Computed values

## Sn<sub>2</sub>Cr<sub>3</sub>S<sub>8</sub> (C2/m)
MACE-MPA-0 (machine-learned potential) results
remark: without LO-TO splitting
ω<sub>max</sub>(Γ): 293 1/cm

## Zr<sub>2</sub>WCo<sub>3</sub>AlGe<sub>2</sub> (Pm)
PET-OMat-S (machine-learned potential) results
remark: without LO-TO splitting
ω<sub>max</sub>(Γ): 393 1/cm

## Ni2PbGa2 (P63/mmc)
HSE06 results
remark: without LO-TO splitting
ω<sub>max</sub>(Γ): 216 1/cm

## SrPdF<sub>6</sub> (R-3)
LDA results
remark: without LO-TO splitting
ω<sub>max</sub>(Γ): 632 1/cm